Computed values

| compound | space group | method | average volume per atom [Å³/atom] |
|---|---|---|---|
| PbSi2O5 | Pmn21 | GGA-PBE | 16.0 |
| Fe₂IrNiPt | P2/m | r²SCAN | 13.1 |
| F₄O₄Ti₃ | P-4m2 | r2SCAN+rVV10 | 11.3 |
| SeTeW | Cm | r2SCAN+rVV10 | 23.4 |
| F₅Mn₂ | Pc | r2SCAN+U+rVV10 | 11.9 |
| CsLaO₇Ru₂ | P4/mmm | r²SCAN | 14.8 |
| BeC₃N₂ | P2₁ | r²SCAN | 7.9 |
| Fe₃MoO₁₂Sr₄ | P4/mmm | r2SCAN+U | 12.1 |